Pt3Hg3Ga2 (space group Pmm2)
functional: PBE
D(E) averaged from about 0.2 eV below to about 0.2 eV above E_F: 0.329 states/eV per atom

TiTaNbN3 (space group Imm2), shear strain of +1.2% between the [010] and [100] directions
functional: PBEsol
D(E) averaged from about 0.2 eV below to about 0.2 eV above E_F: 0.424 states/eV per atom
strain energy: 0.548 meV/atom
τ: 1.428 GPa

body-centered tetragonal Sn (space group I4/mmm), -1.2% equibiaxial strain in (110)
functional: r2SCAN
D(E) averaged from about 0.2 eV below to about 0.2 eV above E_F: 0.499 states/eV per atom
mean carrier speed at the Fermi energy: 16.15 10⁵ m/s
mean in-plane normal stress in the tension-positive convention: -0.768 GPa

TiTaAl4 (space group Amm2), [010] axis strained uniaxially by -3%
functional: vdW-DF-C09
D(E) averaged from about 0.2 eV below to about 0.2 eV above E_F: 0.425 states/eV per atom

VHfTaS6 (space group P3m1), +2% [1-100] uniaxial strain, lateral dimensions fixed
functional: PBE+D3(BJ)
D(E) averaged from about 0.2 eV below to about 0.2 eV above E_F: 0.356 states/eV per atom
spin polarisation near the Fermi level: 41.88 %
largest atomic spin magnetic moment: 1.137 μ_B
strain energy: 3.217 meV/atom
uniaxial stress (+ tensile, − compressive): 2.853 GPa

SrTaP2Br (space group Ima2)
functional: PBEsol
D(E) averaged from about 0.2 eV below to about 0.2 eV above E_F: 0.233 states/eV per atom

NiCu2Al (space group Cmmm), +3% equibiaxial strain in (010)
functional: PBE
D(E) averaged from about 0.2 eV below to about 0.2 eV above E_F: 0.541 states/eV per atom
mean carrier speed at the Fermi energy: 4.686 10⁵ m/s
strain energy: 2.917 meV/atom
mean in-plane normal stress in the tension-positive convention: 0.545 GPa

MoRu (space group P-3m1)
functional: rSCAN
D(E) averaged from about 0.2 eV below to about 0.2 eV above E_F: 0.857 states/eV per atom
mean carrier speed at the Fermi energy: 4.549 10⁵ m/s

Y2MoN2O2 (space group P-6m2), pressure: 2.5 GPa
functional: PBE
D(E) averaged from about 0.2 eV below to about 0.2 eV above E_F: 0.236 states/eV per atom
spin polarisation near the Fermi level: -47.54 %
largest atomic spin magnetic moment: 0.522 μ_B

Zn3P2 (space group P-3m1)
functional: PBEsol+D3(BJ)
D(E) averaged from about 0.2 eV below to about 0.2 eV above E_F: 0.203 states/eV per atom

NbC (space group P63/mmc)
functional: MS2
D(E) averaged from about 0.2 eV below to about 0.2 eV above E_F: 0.479 states/eV per atom

MnFeNi6 (space group P4/mmm)
functional: RPBE
D(E) averaged from about 0.2 eV below to about 0.2 eV above E_F: 0.674 states/eV per atom
spin polarisation near the Fermi level: -43.18 %
largest atomic spin magnetic moment: 3.456 μ_B

RuIr5 (space group C2/m)
functional: r2SCAN
D(E) averaged from about 0.2 eV below to about 0.2 eV above E_F: 0.821 states/eV per atom

Hf2AuCuSi4 (space group P-4m2)
functional: r2SCAN
D(E) averaged from about 0.2 eV below to about 0.2 eV above E_F: 0.382 states/eV per atom

hcp Mg (space group P63/mmc), hexagonal close-packed starting structure
functional: LDA
D(E) averaged from about 0.2 eV below to about 0.2 eV above E_F: 0.432 states/eV per atom

Ga2TeSe (space group R-3m), +1% equibiaxial strain in (11-20)
functional: PBEsol
D(E) averaged from about 0.2 eV below to about 0.2 eV above E_F: 0.408 states/eV per atom
strain energy: 1.340 meV/atom
mean in-plane normal stress in the tension-positive convention: 1.059 GPa

HfTi2MoN4 (space group P3m1)
functional: vdW-DF-cx
D(E) averaged from about 0.2 eV below to about 0.2 eV above E_F: 0.566 states/eV per atom

TaVS5 (space group Pm)
functional: PBEsol
D(E) averaged from about 0.2 eV below to about 0.2 eV above E_F: 0.492 states/eV per atom

HfPtSi2 (space group Pmn21), on the lattice of TiPtSi2
functional: PBEsol
D(E) averaged from about 0.2 eV below to about 0.2 eV above E_F: 0.290 states/eV per atom

MoGa (space group Cmcm)
functional: LDA (VWN)
D(E) averaged from about 0.2 eV below to about 0.2 eV above E_F: 0.809 states/eV per atom
mean carrier speed at the Fermi energy: 3.683 10⁵ m/s

HfTaNb2N4 (space group R-3m)
functional: PBEsol
D(E) averaged from about 0.2 eV below to about 0.2 eV above E_F: 0.374 states/eV per atom

cubic Rb3Bi (space group Fm-3m), on the lattice of Cs3Bi
functional: WC
remark: doubtful
D(E) averaged from about 0.2 eV below to about 0.2 eV above E_F: 0.046 states/eV per atom

Nb3Au (space group Pm-3n)
functional: r2SCAN+rVV10
remark: doubtful: the average over energy may be far from the value at the Fermi level itself, and can even change the other way
D(E) averaged from about 0.2 eV below to about 0.2 eV above E_F: 1.404 states/eV per atom

RuCoAl (space group Cmcm), +3% equibiaxial strain in (001)
functional: PBEsol
D(E) averaged from about 0.2 eV below to about 0.2 eV above E_F: 0.931 states/eV per atom
spin polarisation near the Fermi level: -24.05 %
largest atomic spin magnetic moment: 1.621 μ_B
mean in-plane normal stress in the tension-positive convention: 10.23 GPa

Ca3Hf3Al2C2 (space group P-4m2), [110] axis strained uniaxially by -0.5%
functional: PBE
D(E) averaged from about 0.2 eV below to about 0.2 eV above E_F: 0.338 states/eV per atom
strain energy: 0.274 meV/atom
uniaxial stress (+ tensile, − compressive): -0.826 GPa

LiEuHfWO6 (space group F-43m)
functional: PBEsol
remark: doubtful
D(E) averaged from about 0.2 eV below to about 0.2 eV above E_F: 0.303 states/eV per atom
spin polarisation near the Fermi level: 29.70 %

Ca2Si2S3Te3 (space group C2/m)
functional: rev-vdW-DF2
remark: doubtful
D(E) averaged from about 0.2 eV below to about 0.2 eV above E_F: 0.333 states/eV per atom

ScYAl2As4 (space group I4/mmm)
functional: r2SCAN
D(E) averaged from about 0.2 eV below to about 0.2 eV above E_F: 0.202 states/eV per atom

MoRu3 (space group Imm2)
functional: LAK
D(E) averaged from about 0.2 eV below to about 0.2 eV above E_F: 0.808 states/eV per atom
mean carrier speed at the Fermi energy: 5.136 10⁵ m/s

WSi2 (space group Fm-3m)
functional: PBE
D(E) averaged from about 0.2 eV below to about 0.2 eV above E_F: 0.812 states/eV per atom
energy per atom referenced to the P6222 structure: 791.6 meV/atom

Li2PdIn (space group F-43m), +2.25% uniaxial strain along [111]
functional: PBEsol
D(E) averaged from about 0.2 eV below to about 0.2 eV above E_F: 0.371 states/eV per atom
mean carrier speed at the Fermi energy: 8.828 10⁵ m/s
strain energy: 2.162 meV/atom
uniaxial stress (+ tensile, − compressive): 2.195 GPa

TaNbCN (space group P4/mmm)
functional: PBEsol
D(E) averaged from about 0.2 eV below to about 0.2 eV above E_F: 0.392 states/eV per atom
mean carrier speed at the Fermi energy: 8.527 10⁵ m/s